{"compound": "orthorhombic Cu₂ZnGeS₄", "method": "HSE06", "volume [Å³/atom]": 18.9}
{"compound": "Zr₄SnC₃", "space_group": "P6₃/mmc", "method": "r²SCAN", "shear modulus [GPa]": 119, "Young's modulus [GPa]": 289}
{"compound": "Ba₂FeWO₆", "space_group": "Fm-3m", "method": "r²SCAN", "magnetic moment [μB/atom]": 0.40}
{"compound": "Y2Rh2Si", "space_group": "C2/c", "system": "(111) surface", "method": "r²SCAN", "work function [eV]": 2.89}
{"compound": "Sc2Mo3Si4", "space_group": "Pnma", "method": "r²SCAN", "shear modulus [GPa]": 110, "Young's modulus [GPa]": 274}
{"compound": "rhombohedral NiSe", "system": "(12-32)-oriented surface", "method": "r²SCAN", "surface energy [J/m2]": 0.60}
{"compound": "Cs₂TeO₄", "space_group": "Pnma", "method": "DD-r²SCANH with spin-orbit coupling", "excess of the least direct gap over the band gap by DD-r2SCANH [eV]": 0.00}
{"compound": "KTiIO₆", "space_group": "P312", "method": "r²SCAN+rVV10", "formation energy [eV/atom]": -1.70}
{"compound": "γ-Ca2SiO4", "space_group": "Pnma", "method": "HSE06", "calculated band gap [eV]": 5.94}
{"compound": "Be₄As₂O", "space_group": "I-42d", "method": "r²SCAN+rVV10", "volume [Å³/atom]": 14.1}
{"compound": "Ti6Hg2O3", "space_group": "P-3m1", "method": "r²SCAN", "density [g/cm³]": 8.16, "energy above competing phases [meV/atom]": 87, "cohesive energy [eV/atom]": 4.95, "states at Fermi level [per eV per atom]": 0.44}
{"compound": "Cd₂ZnSe₃", "space_group": "Cc", "method": "HSE06", "formation energy [eV/atom]": -0.79}
{"compound": "Ge₉Se₆S₂", "space_group": "R-3m", "system": "NM calculation", "method": "r²SCAN+rVV10", "formation energy [eV/atom]": -0.08}
{"compound": "Ba₃SiO₅", "space_group": "I4/mcm", "method": "r²SCAN+rVV10", "density [g/cm³]": 5.84, "energy above competing phases [meV/atom]": -10, "cohesive energy [eV/atom]": 6.09}
{"compound": "Nd3CuO6", "space_group": "P2/m", "method": "r²SCAN", "shear modulus [GPa]": 50, "Young's modulus [GPa]": 133}
{"compound": "ScHf₂N", "space_group": "C222₁", "system": "(130)-oriented surface", "method": "r²SCAN", "surface energy [J/m2]": 1.92}